Simulation summary

ZnRh2(001) slab (space group I4/mmm), 10.9 Å thick; r²SCAN+rVV10 (remark: doubtful: it includes the strain energy of another functional's geometry); surface energy σ: 3.13 J m⁻²
Y3GeC (space group Cmcm); mBEEF; density of states within about 0.4 eV of the Fermi energy: 0.663 states/eV per atom